DFT results

transition-state theory on ωB97M-V//r²SCAN+rVV10 run on OH-terminated amorphous HfO₂ (6.7 OH nm⁻²), reaction C3H9OSi* + H2O → C3H10OSi + OH* at a full inhibitor layer of methoxytrimethylsilane (bound by SiMe3(OMe) + H* → SiC3H9* + CH4O; 2.5 per nm²), 10 Pa gas pressure, 1.19 nm² cell (remark: r2SCAN+rVV10 missed its lab check on layers' densities and losses; one patch of a glass that a learned potential made) finished: log10 of the site-normalized net reaction rate in s⁻¹ at 150 °C, with competing channels neglected = -1.1, log10 of the site-normalized net reaction rate in s⁻¹ at 250 °C, with competing channels neglected = -0.8, log10 of the site-normalized net reaction rate in s⁻¹ at 350 °C, with competing channels neglected = -0.6, log10 of the site-normalized net reaction rate in s⁻¹ at 450 °C, with competing channels neglected = -0.5
DFT (r2SCAN) run on fluorine-on-oxygen substitutional defect in InGaZnO₄ (amorphous, low density, 5.53 g/cm³), oxygen position formerly bound to zinc (1.96 Å) and indium (2.05, 2.07 Å), electron chemical potential at the CBM, atomic references ½F₂ and ½O₂ (remark: a learned potential made the glass; not checked against measurements; one site in one model) finished: defect formation energy, q = +1 = -1.23 eV
ωB97M-V//ωB97X-D3(BJ) run on gas-phase reaction SiHBr₂⁻ → SiHBr + Br⁻ (remark: not checked against measurements) finished: dissociation energy at 0 K = 1.88 eV
ωB97M-V/SMD//B3LYP-D4 run on the aqueous reaction H3PO4 + Si(OH)3(NHSiF3) → SiF3(NH2) + Si(OH)3(OP(O)(OH)2), undissociated molecules at 1 mol/L in pure water, no explicit solvent (remark: checked against only a few measurements) finished: Gibbs free energy of reaction at 25 °C = -37.2 kJ/mol, electronic reaction energy = -37.4 kJ/mol
r²SCAN+rVV10 run on β-Si₃N₄(0001) with mixed NH₂ (6.0 per nm²) and NH (6.0 per nm²) termination, reaction N-GaMe2* + NH3 → N-GaMe(NH2)* + CH4 (co-reactant's ligand exchange; following N-H* + GaMe3 → N-GaMe2* + CH4; the grafted Ga is bonded to one N and one NH2 of the surface), 1.50 nm² slab cell (remark: not checked against measurements) finished: reactant adsorption energy (negative if bound) = -0.46 eV, E_rxn (separated products vs. separated reactants) = -0.60 eV, reaction energy from separated reactants to separated products, best site found = -0.89 eV, E(adsorbed products) − E(separated reactants), before desorption = -0.77 eV, energy needed to release the adsorbed product into the gas phase = 0.17 eV
r²SCAN + SOC run on Y₃Pd₂ [R3̄, No. 148], geometry optimized at the r²SCAN level (remark: a lower, magnetic state may exist) finished: mean Fermi velocity vF = 1.87 ×10⁵ m/s
HSE06 ΔSCF on r²SCAN+rVV10 geometries run on α-cristobalite SiO₂(101) slab with single (Q3) silanols at a coverage of 4.9 nm⁻², C atom (in a molecule with no bond to the surface; bonded to 2 H, O and C; one of 3 alike) of intact adsorbed (3-aminopropyl)triethoxysilane, 0.61 nm⁻² coverage (remark: not checked against measurements) finished: core-level C 1s binding-energy shift (relative to C bonded to 2 H, O and C in gaseous APTES) = 0.47 eV
harmonic transition-state theory on optB88-vdW//rev-vdW-DF2 run on loss of one Br atom from adsorbed MoOBr₃ to the surface, forming MoOBr₂* and Br*, on Si-terminated Mo₃Si(110) (remark: the same calculation in rev-vdW-DF2 missed its lab check on barriers; no saddle, as the path falls straight to the products) finished: log10 of the rate constant of the forward reaction in s⁻¹ at 200 °C = 12.9, log10 of the rate constant of the forward reaction in s⁻¹ at 300 °C = 12.9, log10 of the rate constant of the forward reaction in s⁻¹ at 400 °C = 12.9, log10 of the reverse rate constant in s⁻¹ at 300 °C, per site at unit coverages = 10.3
r²SCAN+rVV10//rev-vdW-DF2 run on RuO₂/Ru(0001) (remark: the same calculation in rev-vdW-DF2 missed its lab check) finished: adsorption energy, with more negative values meaning stronger binding = -5.51 eV, formation energy referenced to solid Ru and gas-phase H₂O and H₂ = 0.99 eV
r²SCAN+rVV10 run on a single Rh adatom on bare ZrN(100) (remark: the program warned about an electronic state) finished: shortest distance to an Zr atom at the transition state of the lowest-barrier hop = 2.49 angstrom, elevation above the unadsorbed surface's outermost atom at the activated state of the easiest hop = 1.92 angstrom, net atomic charge from Bader analysis at the saddle of the easiest hop = -0.76 e, adatom spin moment magnitude (Hirshfeld) at the lowest-barrier hopping saddle point = 0.56 μB
LAK ΔSCF on r²SCAN geometries run on amorphous 1:3:6 indium-gallium-zinc oxide, O atom (neighbours Ga at 1.84 Å (which has 4 O), Zn at 1.89 Å (3 O), In at 2.06 Å (5 O); 2.56 Å from the defect) at an O vacancy (charge +2; the missing O was bonded to 1 In and 3 Zn; nearest metals Zn at 2.2 Å, In at 2.4 Å, Zn at 2.8 Å, Ga at 3.0 Å and Zn at 3.0 Å) (remark: not checked against measurements; a learned potential made the glass; without the cell's charged background, about 0.2 eV higher per unit of positive charge) finished: O 1s core-level binding energy shift relative to the O average in the defect-free film = 0.31 eV
DFT (r2SCAN) run on TiC [Fm-3m], Si on Ti's site (remark: not checked against measurements) finished: defect formation energy of dissolved Si, chemical potentials fixed by bulk Si and bulk Ti = 4.49 eV